Al3InSb4 (P-43m)
functional: WC
remark: doubtful: it includes the strain energy of another functional's geometry
enthalpy of mixing ΔH<sub>mix</sub> from the F-43m end members AlSb and InSb: 6.934 meV atom⁻¹